{"compound": "trigonal C3Nb4V2", "space_group": "P31m", "method": "SevenNet-l3i5 (machine-learned potential)", "frequency of the lowest Γ-point optical mode (negative values denote imaginary frequencies) [1/cm]": 150.6}
{"compound": "HfTi4S10", "space_group": "C2/m", "system": "-0.8% biaxial strain in the (001) plane", "method": "r2SCAN+rVV10", "frequency of the lowest Γ-point optical mode (negative values denote imaginary frequencies) [1/cm]": -42.74}
{"compound": "monoclinic Ag2S3Si", "space_group": "C2/c", "method": "PET-OMat-S (machine-learned potential)", "frequency of the lowest Γ-point optical mode (negative values denote imaginary frequencies) [1/cm]": 23.90}
{"compound": "orthorhombic GaV", "space_group": "Cmcm", "system": "(001) plane strained biaxially by +1.5%, remaining dimensions unchanged", "method": "HSE06", "frequency of the lowest Γ-point optical mode (negative values denote imaginary frequencies) [1/cm]": -101.6}